Computed values

[HSE06 on r2SCAN geometries] amorphous InGaZnO4 of low density (4.75 g/cm³), O atom (bonded to 1 In and 2 Zn; 3.43 Å from the defect) at an O vacancy (charge 0; the missing O was bonded to 2 In and 1 Zn; nearest metals In at 2.1 Å, In at 2.2 Å, Zn at 2.5 Å, Zn at 2.8 Å and Zn at 3.6 Å) (remark: such values missed their lab check; a learned potential made the glass): electric quadrupole coupling constant C_Q of the O-17 nucleus = 5.64 MHz